First-principles data

a-InGaZnO (In:Ga:Zn = 4:1:1), O atom (bonded to 4 In at 2.12 to 2.20 Å), defect-free, melt-quenched sample 1 by r²SCAN (remark: such values missed their lab check; a learned potential made the glass) => ¹⁷O quadrupole coupling C_Q (eQV_zz/h) -1.39 MHz, asymmetry parameter η of the electric field gradient tensor 0.66
InGaZnO₄ quenched into the amorphous state at 270 K ps⁻¹, O atom (bonded to 1 In, 2 Ga and 1 Zn; 2.53 Å from the defect) at an O vacancy holding one H (charge +1; as H on metal; the missing O was bonded to 1 In and 2 Zn; nearest metals Zn at 1.8 Å, In at 2.2 Å, Zn at 2.3 Å, In at 2.8 Å and Ga at 3.1 Å) by r²SCAN (remark: such values missed their lab check; a learned potential made the glass; includes a lasting rearrangement of the glass) => ¹⁷O quadrupole coupling C_Q (eQV_zz/h) 1.76 MHz, asymmetry parameter η of the electric field gradient tensor 0.09
amorphous In-Ga-Zn oxide (In:Ga:Zn = 4:2:3), O atom (bonded to 2 In and 1 Ga; 2.60 Å from the defect) at interstitial H (charge +1; as a hydroxyl; nearest metals Zn at 2.4 Å, In at 2.4 Å, In at 2.7 Å, In at 2.8 Å and In at 3.0 Å) by r²SCAN (remark: such values missed their lab check; a learned potential made the glass) => ¹⁷O quadrupole coupling C_Q (eQV_zz/h) 3.97 MHz, asymmetry parameter η of the electric field gradient tensor 0.22
a-InGaZnO (In:Ga:Zn = 2:1:2), O atom (bonded to 2 In, 1 Ga and 1 Zn at 1.84 to 2.33 Å), defect-free, melt-quenched sample 2 by r2SCAN with semicore states (remark: such values missed their lab check; a learned potential made the glass; the sign means little, as η is near 1) => ¹⁷O quadrupole coupling C_Q (eQV_zz/h) 3.58 MHz
amorphous In-Ga-Zn oxide (In:Ga:Zn = 2:3:1), O atom (bonded to 1 In and 2 Ga; 2.62 Å from the defect) at an O vacancy holding one H (charge +1; as H on metal; the missing O was bonded to 1 In and 2 Ga; nearest metals Ga at 1.7 Å, In at 2.0 Å, Ga at 2.8 Å, Ga at 2.9 Å and Ga at 3.3 Å) by HSE06 on r2SCAN geometries (remark: such values missed their lab check; a learned potential made the glass) => ¹⁷O quadrupole coupling C_Q (eQV_zz/h) 5.64 MHz
a-InGaZnO (In:Ga:Zn = 10:1:1), O atom (bonded to 3 In and 1 Zn; 2.50 Å from the defect) at interstitial H (charge +1; as a hydroxyl; nearest metals In at 2.5 Å, In at 2.6 Å, In at 2.6 Å, In at 2.9 Å and In at 3.1 Å) by LAK on r2SCAN geometries (remark: such values missed their lab check; a learned potential made the glass) => ¹⁷O quadrupole coupling C_Q (eQV_zz/h) 2.99 MHz
amorphous In-Zn mixed oxide with a molar In-to-Zn ratio of 1:1, O atom (bonded to 3 Zn; to 1 In and 3 Zn without the defect; 3.03 Å from the defect) at an O vacancy (charge 0; the missing O was bonded to 3 In and 1 Zn; nearest metals Zn at 1.8 Å, In at 2.0 Å, In at 2.5 Å, In at 2.7 Å and Zn at 2.8 Å) by HSE06 on r2SCAN geometries (remark: such values missed their lab check; a learned potential made the glass) => ¹⁷O quadrupole coupling C_Q (eQV_zz/h) 2.42 MHz
a-InGaZnO (In:Ga:Zn = 2:2:1), O atom (bonded to 2 In and 1 Zn; 2.28 Å from the defect) at interstitial H (charge -1; as a hydroxyl; nearest metals Ga at 2.3 Å, In at 2.4 Å, In at 2.4 Å, Zn at 2.5 Å and Ga at 2.5 Å) by LAK on r2SCAN geometries (remark: such values missed their lab check; a learned potential made the glass; it may ionize in a larger cell; metals trap two of the electrons, and in HSE06 such forms are almost never as stable as charge +1) => ¹⁷O quadrupole coupling C_Q (eQV_zz/h) 4.67 MHz
amorphous In-Zn mixed oxide with a molar In-to-Zn ratio of 2:1, O atom (bonded to 3 In and 1 Zn at 2.07 to 2.24 Å), defect-free, melt-quenched sample 1 by HSE06 on r2SCAN geometries (remark: such values missed their lab check; a learned potential made the glass) => ¹⁷O quadrupole coupling C_Q (eQV_zz/h) -1.58 MHz
amorphous In-Ga mixed oxide with a molar In-to-Ga ratio of 1:1, O atom (bonded to 4 In at 2.15 to 2.48 Å), defect-free, melt-quenched sample 3 by HSE06 on r2SCAN geometries (remark: such values missed their lab check; a learned potential made the glass) => ¹⁷O quadrupole coupling C_Q (eQV_zz/h) 3.00 MHz
a-InGaZnO (In:Ga:Zn = 2:1:1), O atom (bonded to 3 In and 1 Zn; 3.50 Å from the defect) (the higher in coupling of 2 such) at an O vacancy (charge 0; the missing O was bonded to 2 In and 1 Ga; nearest metals Ga at 1.6 Å, In at 1.7 Å, In at 2.2 Å, Zn at 3.8 Å and In at 3.9 Å) by r²SCAN (remark: such values missed their lab check; a learned potential made the glass) => ¹⁷O quadrupole coupling C_Q (eQV_zz/h) 2.21 MHz, asymmetry parameter η of the electric field gradient tensor 0.86
a-InGaZnO (In:Ga:Zn = 2:1:3), O atom (bonded to 4 In; 3.75 Å from the defect) at an O vacancy (charge 0; the missing O was bonded to 2 In and 1 Zn; nearest metals Zn at 1.7 Å, In at 1.9 Å, In at 2.1 Å, In at 3.3 Å and Zn at 3.5 Å) by HSE06 on r2SCAN geometries (remark: such values missed their lab check; a learned potential made the glass; it may ionize in a larger cell) => ¹⁷O quadrupole coupling C_Q (eQV_zz/h) -1.87 MHz
amorphous In-Ga-Zn oxide (In:Ga:Zn = 1:1:2), O atom (bonded to 3 In and 1 Zn at 1.96 to 2.52 Å), defect-free, quenched sample 5 by HSE06 on r2SCAN geometries (remark: such values missed their lab check; a learned potential made the glass) => ¹⁷O quadrupole coupling C_Q (eQV_zz/h) -2.04 MHz
amorphous In-Zn mixed oxide with a molar In-to-Zn ratio of 1:2, O atom (bonded to 3 In and 1 Zn; 3.07 Å from the defect) at interstitial H (charge -1; as H on metal; nearest metals In at 1.9 Å, In at 1.9 Å, In at 3.1 Å, Zn at 3.1 Å and Zn at 3.2 Å) by HSE06 on r2SCAN geometries (remark: such values missed their lab check; a learned potential made the glass; usually not the lowest form at this charge) => ¹⁷O quadrupole coupling C_Q (eQV_zz/h) 1.74 MHz
amorphous In-Ga-Zn oxide (In:Ga:Zn = 3:1:1), O atom (bonded to 2 In and 2 Zn; 3.73 Å from the defect) at interstitial H (charge -1; as a hydroxyl; nearest metals In at 2.7 Å, In at 2.8 Å, In at 2.9 Å, Ga at 2.9 Å and Zn at 3.1 Å) by r²SCAN (remark: such values missed their lab check; a learned potential made the glass; it may ionize in a larger cell; metals trap two of the electrons, and in HSE06 such forms are almost never as stable as charge +1; includes a lasting rearrangement of the glass) => ¹⁷O quadrupole coupling C_Q (eQV_zz/h) 2.84 MHz, asymmetry parameter η of the electric field gradient tensor 0.73
amorphous In-Ga-Zn oxide (In:Ga:Zn = 5:1:3), O atom (bonded to 3 In and 1 Ga at 1.92 to 2.41 Å), defect-free, quenched sample 3 by HSE06 on r2SCAN geometries (remark: such values missed their lab check; a learned potential made the glass) => ¹⁷O quadrupole coupling C_Q (eQV_zz/h) -2.14 MHz
a-InGaZnO (In:Ga:Zn = 1:2:1), O atom (bonded to 3 Ga; 3.21 Å from the defect) at an O vacancy (charge 0; the missing O was bonded to 1 In, 2 Ga and 1 Zn; nearest metals In at 1.4 Å, Ga at 1.8 Å, Zn at 2.5 Å, Ga at 2.5 Å and Ga at 3.5 Å) by r²SCAN (remark: such values missed their lab check; a learned potential made the glass) => ¹⁷O quadrupole coupling C_Q (eQV_zz/h) 5.22 MHz, asymmetry parameter η of the electric field gradient tensor 0.11
amorphous Ga-Zn mixed oxide with a molar Ga-to-Zn ratio of 1:1, O atom (bonded to 2 Ga and 1 Zn at 1.81 to 1.94 Å), defect-free, melt-quenched sample 2 by HSE06 on r2SCAN geometries (remark: such values missed their lab check; a learned potential made the glass) => ¹⁷O quadrupole coupling C_Q (eQV_zz/h) 5.89 MHz
a-InGaZnO (In:Ga:Zn = 3:1:2), O atom (bonded to 3 In and 1 Zn; 2.41 Å from the defect) at an O vacancy (charge +2; the missing O was bonded to 2 In and 1 Zn; nearest metals Zn at 2.0 Å, In at 2.3 Å, In at 2.6 Å, Ga at 3.2 Å and Zn at 3.3 Å) by HSE06 on r2SCAN geometries (remark: such values missed their lab check; a learned potential made the glass) => ¹⁷O quadrupole coupling C_Q (eQV_zz/h) 3.01 MHz
a-InGaZnO (In:Ga:Zn = 3:2:1), O atom (bonded to 1 In, 2 Ga and 1 Zn at 1.91 to 2.12 Å), defect-free, melt-quenched sample 1 by r²SCAN (remark: such values missed their lab check; a learned potential made the glass) => ¹⁷O quadrupole coupling C_Q (eQV_zz/h) 2.53 MHz, asymmetry parameter η of the electric field gradient tensor 0.42
amorphous In-Ga-Zn oxide (In:Ga:Zn = 1:3:2), O atom (bonded to 3 Ga at 1.86 to 1.93 Å), defect-free, quenched sample 5 by r²SCAN (remark: such values missed their lab check; a learned potential made the glass) => ¹⁷O quadrupole coupling C_Q (eQV_zz/h) 5.74 MHz, asymmetry parameter η of the electric field gradient tensor 0.06
amorphous In-Ga mixed oxide with a molar In-to-Ga ratio of 2:1, O atom (bonded to 3 In and 1 Ga at 1.96 to 2.39 Å), defect-free, melt-quenched sample 1 by HSE06 on r2SCAN geometries (remark: such values missed their lab check; a learned potential made the glass) => ¹⁷O quadrupole coupling C_Q (eQV_zz/h) 4.24 MHz
amorphous Ga-Zn mixed oxide with a molar Ga-to-Zn ratio of 1:2, O atom (bonded to 1 Ga and 2 Zn; 3.28 Å from the defect) at an O vacancy holding two H (charge 0; as two H on metals; the missing O was bonded to 2 Ga and 1 Zn; nearest metals Ga at 1.8 Å, Zn at 2.0 Å, Zn at 2.5 Å, Zn at 2.6 Å and Zn at 3.5 Å) by HSE06 on r2SCAN geometries (remark: such values missed their lab check; a learned potential made the glass; includes a lasting rearrangement of the glass) => ¹⁷O quadrupole coupling C_Q (eQV_zz/h) -4.31 MHz
a-InGaZnO (In:Ga:Zn = 5:1:6), O atom (bonded to 2 In and 1 Zn; 3.75 Å from the defect) at interstitial H (charge -1; as H on metal; nearest metals In at 1.9 Å, In at 2.0 Å, In at 2.2 Å, Zn at 2.9 Å and In at 3.5 Å) by r²SCAN (remark: such values missed their lab check; a learned potential made the glass; usually not the lowest form at this charge; includes a lasting rearrangement of the glass) => ¹⁷O quadrupole coupling C_Q (eQV_zz/h) 2.72 MHz, asymmetry parameter η of the electric field gradient tensor 0.48
a-InGaZnO (In:Ga:Zn = 1:1:4), O atom (bonded to 1 In, 2 Ga and 1 Zn; to 1 In, 1 Ga and 1 Zn without the defect; 3.21 Å from the defect) at an O vacancy holding one H (charge -1; as H on metal; the missing O was bonded to 1 In and 3 Zn; nearest metals Ga at 1.5 Å, In at 1.8 Å, Zn at 2.5 Å, Zn at 2.6 Å and Zn at 3.3 Å) by r²SCAN (remark: such values missed their lab check; a learned potential made the glass; metals trap two of the electrons, and in HSE06 such forms are almost never as stable as charge +1) => ¹⁷O quadrupole coupling C_Q (eQV_zz/h) 3.17 MHz, asymmetry parameter η of the electric field gradient tensor 0.46
amorphous In-Ga mixed oxide with a molar In-to-Ga ratio of 1:5, O atom (bonded to 3 Ga; 3.80 Å from the defect) at an O vacancy holding one H (charge -1; as H on metal; the missing O was bonded to 3 Ga; nearest metals Ga at 2.1 Å, Ga at 2.2 Å, Ga at 2.3 Å, Ga at 3.1 Å and Ga at 3.7 Å) by HSE06 on r2SCAN geometries (remark: such values missed their lab check; a learned potential made the glass; metals trap two of the electrons, and in HSE06 such forms are almost never as stable as charge +1; includes a lasting rearrangement of the glass) => ¹⁷O quadrupole coupling C_Q (eQV_zz/h) 5.57 MHz
amorphous In-Zn mixed oxide with a molar In-to-Zn ratio of 1:5, O atom (bonded to 4 Zn at 1.91 to 1.99 Å), defect-free, melt-quenched sample 1 by r2SCAN with semicore states (remark: such values missed their lab check; a learned potential made the glass; the sign means little, as η is near 1) => ¹⁷O quadrupole coupling C_Q (eQV_zz/h) 1.36 MHz
a-InGaZnO (In:Ga:Zn = 1:3:6), O atom (bonded to 2 In, 1 Ga and 1 Zn; 3.18 Å from the defect) at interstitial H (charge -1; as a hydroxyl; nearest metals Ga at 2.3 Å, Zn at 2.4 Å, Zn at 2.7 Å, Zn at 2.8 Å and In at 3.0 Å) by HSE06 on r2SCAN geometries (remark: such values missed their lab check; a learned potential made the glass; metals trap two of the electrons, and in HSE06 such forms are almost never as stable as charge +1) => ¹⁷O quadrupole coupling C_Q (eQV_zz/h) -2.71 MHz
amorphous In-Zn mixed oxide with a molar In-to-Zn ratio of 1:3, O atom (bonded to 2 In and 2 Zn; 2.57 Å from the defect) at interstitial H (charge -1; as H on metal; nearest metals In at 2.0 Å, In at 2.1 Å, Zn at 2.4 Å, Zn at 2.6 Å and Zn at 2.7 Å) by HSE06 on r2SCAN geometries (remark: such values missed their lab check; a learned potential made the glass; usually not the lowest form at this charge) => ¹⁷O quadrupole coupling C_Q (eQV_zz/h) 3.80 MHz